- HfV2O6 (C2/m, #12): r2SCAN average O 1s screening shift 1.16 eV
- spinel CoCr2O4 (Fd-3m): r2SCAN average O 1s screening shift 1.17 eV